First-principles data

TiN(111), with a full layer of NH in the places of the next N, reaction N-H* + GaMe3 → N-GaMe2* + CH4 (first ligand exchange), 0.93 nm² cell | r2SCAN+rVV10 | formed Ga-N bond length in the final state (FS) 2.19 Å